Simulation summary

C2 adsorbed on Mo(111) by optB88-vdW//rev-vdW-DF2 (remark: the same calculation in rev-vdW-DF2 missed its lab check) => E_form using CH₄ gas and H₂ gas as references 1.65 eV
gas-phase dissociative ionization e⁻ + BCl2(OtBu) → BCl2 + OtBu⁺ (rearranged) + 2 e⁻ by PBE0-D3(BJ)//ωB97X-D3(BJ) (remark: not checked against measurements) => reaction threshold energy from thermochemistry at 0 K 11.51 eV
reaction Co(iPr-amd)* → Co* + iPr-amd* on Si-terminated CoSi2(111), iPr-amd: N,N'-diisopropylacetamidinate by rev-vdW-DF2 (remark: this method missed its lab check; the saddle has no imaginary mode on a rigid slab) => activation energy from the adsorbed reactant 1.08 eV
gas-phase dissociative ionization e⁻ + Ti(SMe)4 → Ti(SMe)3 + SMe⁺ + 2 e⁻ by B2GP-PLYP-D3(BJ)//ωB97X-D3(BJ) (remark: not checked against measurements) => reaction threshold energy from thermochemistry at 0 K 12.53 eV